superlattice of alternating (111) layers of perovskite BaTiO3 and BaSnO3, 2 and 2 cation planes in turn, stress-free, space group R-3m, pseudocubic axes a ≤ b ≤ c by GGA-PBEsol (remark: the same calculation in PBEsol on the r2SCAN+rVV10 structure missed its lab check) => optical permittivity along a 5.48, optical permittivity along b 5.48, optical permittivity along c 5.48
O-site co-substituted SrZrO3 perovskite (1 N + 1 F, 8-f.u. cell), lowest arrangement found, stress-free, space group P1, pseudocubic axes a ≤ b ≤ c by DFT-LDA (remark: the same calculation in PBEsol on the r2SCAN+rVV10 structure missed its lab check) => optical permittivity along a 4.63, optical permittivity along b 4.68, optical permittivity along c 4.71
periodic anatase TiO2/ZrO2 (001) heterostructure, 5 and 1 cation planes in turn, stress-free, space group C2, the ideal anatase cell's axes a ≤ b by PBEsol on r2SCAN+rVV10 geometries (remark: this method missed its lab check) => optical permittivity along a 6.46, optical permittivity along b 6.46, optical permittivity along c 5.81
Cd-substituted perovskite CaTiO3 (1 Cd on Ca sites per 8 formula units), stress-free, space group Pm, pseudocubic axes a ≤ b ≤ c by GGA-PBEsol (remark: the same calculation in PBEsol on the r2SCAN+rVV10 structure missed its lab check) => optical permittivity along a 6.33, optical permittivity along b 6.32, optical permittivity along c 6.14
anatase TiO2:Mg,Sb (2 Mg and 4 Sb at Ti sites, 12-formula-unit cell), lowest arrangement found, stress-free, space group P-1, the ideal anatase cell's axes a ≤ b by PBEsol on r2SCAN+rVV10 geometries (remark: this method missed its lab check) => optical permittivity along a 4.86, optical permittivity along b 4.94, optical permittivity along c 4.85